Simulation summary

1. cubic NiP3 (nickel phosphide) [Im-3, No. 204]: r²SCAN with the coupling to phonons Sommerfeld coefficient γ in r2SCAN, with any correction for spin-orbit coupling 7.39 mJ/(mol K²)